First-principles data

## 32 µm of 3C-GaN, doped to 2e15 cm⁻³
PBEsol results
formation energy relative to the binaries: 6.5 meV/atom

## 10 µm of 2H-AlGaN2, doped to 2e16 cm⁻³
PBEsol results
formation energy relative to the binaries: 7.9 meV/atom